Simulation summary

HSE06 predicts that a substitutional F impurity at the O site (F_O) in La₂Pd₂O₅ [P4₂/m] (site 2e at 0 0 0.25) (remark: further charges may be stable) has a transition level above valence band (+1/0) of 2.36 eV and a transition level below conduction band (+1/0) of 0.51 eV.
r2SCAN+rVV10 with HSE06 band edges gives a substitutional Si impurity at the Al site (Si_Al) in AgCuAl₂Te₄ [I4̄2m] a transition level above valence band (+1/0) of 0.90 eV, a transition level below conduction band (+1/0) of 0.59 eV, a transition level above valence band (0/-1) of 1.15 eV and a transition level below conduction band (0/-1) of 0.34 eV.
DD-RSH-CAM gives the O vacancy (V_O) in Sc₂In₄O₉ [P3̄c1] (site 12g at 0.04 0.36 0.92) (remark: further charges may be stable) a transition level above valence band (+2/+1) of 3.51 eV, a transition level below conduction band (+2/+1) of 1.54 eV, a transition level above valence band (+1/0) of 3.65 eV and a transition level below conduction band (+1/0) of 1.40 eV.
HSE06 gives a substitutional C impurity at the As site (C_As) in Ti₂Ru₃As₂ [R3m] (site 3a at 0 0 0.25) a transition level above valence band (0/-1) of 0.00 eV and a transition level below conduction band (0/-1) of 0.89 eV.
HSE06 predicts that a substitutional Si impurity at the As site (Si_As) in pyrite-type platinum diarsenide has a transition level above valence band (0/-1) of 0.00 eV and a transition level below conduction band (0/-1) of 0.61 eV.
HSE06 gives H in an interstitial position (Hᵢ) in yttrium fluoride (YF₃) [P6₃/m] a transition level above valence band (+1/0) of 6.84 eV, a transition level below conduction band (+1/0) of 3.60 eV, a transition level above valence band (0/-1) of 7.28 eV and a transition level below conduction band (0/-1) of 3.15 eV.
HSE06 predicts that a substitutional C impurity at the As site (C_As) in monoclinic silicon arsenide (site 4i at 0.33 0 0.33) has a transition level above valence band (0/-1) of 0.42 eV and a transition level below conduction band (0/-1) of 1.10 eV.
DD-RSH-CAM predicts that Zr on Sc's site in Sr2Sc2(B2O5)(BO3)2 [P-1] has a transition level above valence band (+1/0) of 6.49 eV and a transition level below conduction band (+1/0) of 2.21 eV.
DD-RSH-CAM gives interstitial Te (Teᵢ) in TeSe₂ [R3̄m] (remark: further charges may be stable) a transition level above valence band (+4/+3) of 0.32 eV, a transition level below conduction band (+4/+3) of 0.02 eV, a transition level above valence band (+3/+2) of 0.34 eV, a transition level below conduction band (+3/+2) of 0.00 eV, a transition level above valence band (+2/+1) of 0.34 eV and a transition level below conduction band (+2/+1) of 0.00 eV.
r2SCAN with HSE06 band edges gives As on Se's site in AgAl3As2Se2 [P-4m2] (remark: further charges may be stable) a transition level above valence band (0/-1) of 1.15 eV and a transition level below conduction band (0/-1) of 0.92 eV.
r2SCAN+rVV10 with HSE06 band edges predicts that a substitutional Re impurity at the Mo site (Re_Mo) in 3R-molybdenum disulfide has a transition level above valence band (+1/0) of 1.18 eV and a transition level below conduction band (+1/0) of 0.24 eV.
HSE06 predicts that Fe on Al's site in Al2BiSb [I-42d] has a transition level above valence band (0/-1) of 0.23 eV and a transition level below conduction band (0/-1) of 1.03 eV.